Computed values

Sc2Te3 (Immm) by r²SCAN+rVV10 => states at Fermi level with spin-orbit coupling 0.008 per eV per atom
orthorhombic Ir1 Mn1 Ni1 V1 (Pmmm, No. 47) by r2SCAN meta-GGA => states at Fermi level with spin-orbit coupling 0.77 per eV per atom, cohesive energy with spin-orbit coupling 5.09 eV/atom